Computed values

According to GGA-PBEsol, ScAlO3 (R3c) has a calculated band gap of 4.70 eV.